{"compound": "YPdAlSi2", "space_group": "#119", "method": "BEEF-vdW", "density of states N(E) averaged over approximately EF ± 0.2 eV [states/eV per atom]": 0.353}
{"compound": "Sc2SeI4", "space_group": "#139", "method": "r2SCAN meta-GGA", "density of states N(E) averaged over approximately EF ± 0.2 eV [states/eV per atom]": 1.096}
{"compound": "ordered RuAl0.5Ga0.5", "space_group": "#123", "method": "DFT-LDA", "density of states N(E) averaged over approximately EF ± 0.2 eV [states/eV per atom]": 0.792, "average Fermi velocity [10⁵ m/s]": 4.872}
{"compound": "GeNb3C3Sn", "space_group": "Amm2", "method": "DFT-LDA", "density of states N(E) averaged over approximately EF ± 0.2 eV [states/eV per atom]": 0.388}
{"compound": "Y2ScAl6", "space_group": "#191", "method": "LDA (VWN)", "density of states N(E) averaged over approximately EF ± 0.2 eV [states/eV per atom]": 0.385}
{"compound": "RuRh2Pt", "space_group": "#119", "system": "uniaxial strain ∥ [001]: +1.5%, transverse dimensions constant", "method": "r2SCAN+rVV10", "density of states N(E) averaged over approximately EF ± 0.2 eV [states/eV per atom]": 1.179, "average Fermi velocity [10⁵ m/s]": 4.581, "energy relative to the unstrained structure [meV per atom]": 4.303, "stress along the uniaxial loading direction (positive for tension) [GPa]": 6.746}
{"compound": "NiPt5Fe2", "space_group": "#139", "method": "BLYP", "density of states N(E) averaged over approximately EF ± 0.2 eV [states/eV per atom]": 1.103, "spin polarisation of the electronic states near the Fermi level [%]": -52.87, "maximum spin magnetic moment on a single atom [Bohr magnetons]": 3.085}
{"compound": "MgAuZn", "space_group": "#6", "method": "WC", "density of states N(E) averaged over approximately EF ± 0.2 eV [states/eV per atom]": 0.298}
{"compound": "CuGaZn", "space_group": "#129", "system": "using the CuGaAl cell parameters", "method": "r2SCAN+SOC", "density of states N(E) averaged over approximately EF ± 0.2 eV [states/eV per atom]": 0.321}
{"compound": "Mo2Pt3Ni", "space_group": "#187", "method": "r2SCAN meta-GGA", "remark": "doubtful: the cells may be in different spin or electronic states, so their differences needn't come from the stated change", "density of states N(E) averaged over approximately EF ± 0.2 eV [states/eV per atom]": 0.977}
{"compound": "Nb2VRh", "space_group": "P4/mmm", "system": "+3% biaxial strain in the (001) plane", "method": "DFT (PBEsol)", "density of states N(E) averaged over approximately EF ± 0.2 eV [states/eV per atom]": 0.928, "average Fermi velocity [10⁵ m/s]": 2.981, "energy relative to the unstrained structure [meV per atom]": 26.20, "mean in-plane stress σ∥ (positive = tensile) [GPa]": 8.743}
{"compound": "Mn2Fe3", "space_group": "#12", "method": "DFT (PBEsol)", "density of states N(E) averaged over approximately EF ± 0.2 eV [states/eV per atom]": 1.420, "spin polarisation of the electronic states near the Fermi level [%]": 47.90, "polycrystalline shear modulus in the Voigt-Reuss-Hill approximation [GPa]": 99.59, "E_Hill [GPa]": 263.3, "maximum spin magnetic moment on a single atom [Bohr magnetons]": 2.066, "νH": 0.322}